compound & symmetry & system & functional & remark & defect formation energy [eV] \\
\hline
ScTiPd$_2$ & No. 123 & neutral Ti$_{Sc}$ center, 32-atom supercell, referenced to the pure elements & r²SCAN+rVV10+SOC & doubtful: it includes the strain energy of another functional's geometry & 1.01 \\
La$_4$SbSe$_2$S & No. 74 & neutral Vac$_{Sb}$ center, 32-atom supercell, referenced to the pure elements & DFT-PBEsol & - & 3.05 \\